DFT results

bare TiN(100), MoO2Cl2 adsorbed on a full inhibitor layer of ethanol (bound by EtOH → C2H5O* + ½ H2; 6.7 per nm²), less one molecule per cell,, 1.78 nm² cell, gas at 10 Pa; transition-state theory on r2SCAN+rVV10 (remark: not checked against measurements; with estimated vibrations); log10 of the equilibrium fractional coverage by the intact molecule, ignoring reactions (400 °C): 0.0
Ir₃Si₄ (space group Pnma, orthorhombic); RPBE//rev-vdW-DF2 (remark: not checked against measurements); harmonic free energy of formation at 200 °C: -0.639 eV/atom; harmonic free energy of formation at 300 °C: -0.638 eV/atom; harmonic free energy of formation at 400 °C: -0.638 eV/atom
IrAl (space group Pm3̄m, cubic), H atoms randomly occupying interstitial sites, 6.1 defects per 100 lattice sites; LDA on PBEsol geometries (remark: a cell changed shape, which a film might not allow; not fully relaxed); density of states at the Fermi level: 0.28 states/(eV atom)
gaseous CdH, name: cadmium monohydride; ωB97M-V//ωB97X-D3(BJ); Cd 5s share of the extra electron's orbital in the relaxed anion: 41 %; H 1s share of the extra electron's orbital in the relaxed anion: 38 %; share of the extra electron's orbital in the relaxed anion that lies outside the free atoms' occupied shells: 20 %; root-mean-square radius of the extra electron's orbital in the relaxed anion: 2.4 Å